First-principles data

[r2SCAN+rVV10] an NbOI2-type monolayer of TiOF2, relaxed from a polar start (remark: the polar form is unstable; another form is lower than the polar one): lattice parameter along the M–O–M chain direction = 3.734 angstrom, lattice parameter along the halogen-bridged axis = 6.092 angstrom, metal dimerisation, long minus short metal-metal distance across the halogen bridges = 0.000 angstrom